Simulation summary

At the r²SCAN+D3(BJ) level, AuF2 in Cmce (-1% uniaxial strain along [001]) shows an electronic DOS in a window of about ±0.2 eV centered on the Fermi energy of 0.452 states/eV per atom, a strain energy of 0.102 meV atom⁻¹ and a σ$_{uniaxial}$ (tensile > 0) of -0.201 GPa.
According to PBEsol+SOC, LaYCu4 in F-43m has an electronic DOS in a window of about ±0.2 eV centered on the Fermi energy of 1.040 states/eV per atom.
According to HSE06, iridium palladium nickel silicide (IrPdNi2Si2) in P4mm has an electronic DOS in a window of about ±0.2 eV centered on the Fermi energy of 0.242 states/eV per atom, a shear modulus (VRH average) of 78.90 GPa, a VRH-averaged elastic modulus E of 213.3 GPa, a C$_{11}$ of 284.7 GPa, a C$_{12}$ of 227.6 GPa and a C$_{13}$ of 184.2 GPa.
According to HSE06, Zr$_{2}$Se in No. 194 has an electronic DOS in a window of about ±0.2 eV centered on the Fermi energy of 0.403 states/eV per atom.
At the mBEEF level, TaIr$_{5}$ in No. 65 ((001)-plane biaxial strain: +0.75%) shows an electronic DOS in a window of about ±0.2 eV centered on the Fermi energy of 0.576 states/eV per atom, a strain energy of 3.209 meV atom⁻¹ and a mean in-plane normal stress in the tension-positive convention of 4.940 GPa.
At the LDA level, In2GaNSb2 in P3m1 shows an electronic DOS in a window of about ±0.2 eV centered on the Fermi energy of 0.226 states/eV per atom.
According to optB86b-vdW, TaWSe$_{2}$Te$_{2}$ in No. 156 has an electronic DOS in a window of about ±0.2 eV centered on the Fermi energy of 0.512 states/eV per atom.
According to r²SCAN-L, Pt$_{2}$Au in No. 227 (remark: doubtful) has an electronic DOS in a window of about ±0.2 eV centered on the Fermi energy of 0.484 states/eV per atom.
According to HSE06, titanium monoboride in No. 63 has an electronic DOS in a window of about ±0.2 eV centered on the Fermi energy of 0.345 states/eV per atom and an average v$_{F}$ of 5.615 10⁵ m/s.
At the r²SCAN level, Zr$_{3}$MoAu$_{2}$ in No. 123 (at the lattice parameters of Zr$_{3}$MoRh$_{2}$) shows an electronic DOS in a window of about ±0.2 eV centered on the Fermi energy of 0.833 states/eV per atom, a Drude ħω_p (rms average over x, y and z) of 4.597 eV, an intraband plasma energy for polarisation parallel to the basal plane of 4.682 eV, a Drude ħω_p (c-axis component) of 4.421 eV, a ρ × λ (directional average) of 10.70 10⁻¹⁶ Ω m² and an ab-plane ρ × λ of 10.26 10⁻¹⁶ Ω m².
At the HSE06 level, Si5C3 in Amm2 (at 4 GPa) shows an electronic DOS in a window of about ±0.2 eV centered on the Fermi energy of 0.251 states/eV per atom.
According to rMS-RPBEl, ZrTiAs in I4/mmm (at 10 GPa) has an electronic DOS in a window of about ±0.2 eV centered on the Fermi energy of 0.483 states/eV per atom.
According to HSE06, ScNiCoIn in No. 216 (at the lattice parameters of ScIrCoIn) has an electronic DOS in a window of about ±0.2 eV centered on the Fermi energy of 0.336 states/eV per atom, a spin polarization near the Fermi level of 16.93 % and a maximum local spin moment of 1.741 μ_B.
According to HSE06, VCr$_{3}$ in No. 225 has an electronic DOS in a window of about ±0.2 eV centered on the Fermi energy of 0.425 states/eV per atom and an average v$_{F}$ of 6.853 10⁵ m/s.
According to r²SCAN, Na$_{2}$Rh in No. 225 has an electronic DOS in a window of about ±0.2 eV centered on the Fermi energy of 1.924 states/eV per atom, an average v$_{F}$ of 1.051 10⁵ m/s, a spin polarization near the Fermi level of -88.67 % and a maximum local spin moment of 0.862 μ_B.
According to r²SCAN, TaVNbRu in No. 99 (at the lattice parameters of TaVMoRu) has an electronic DOS in a window of about ±0.2 eV centered on the Fermi energy of 0.587 states/eV per atom and an average v$_{F}$ of 4.500 10⁵ m/s.